Crystal	Symmetry	Theory	Real dielectric function ε1(633 nm)	ε2 at 633 nm
Au3In4	C2/m	r²SCAN	-11	25
NbMo4	C2/m	r²SCAN	-0.74	29